Calculated properties

Crystal & Symmetry & Theory & Remark & Mixing energy relative to Ag3Cd and Pd3Cd in the Pm-3m structure [meV/atom] \\
\hline
Ag3Pd3Cd2 & Fmmm & SevenNet-l3i5 (machine-learned potential) & doubtful: the cell and its end members may not have kept one structure & -69.76 \\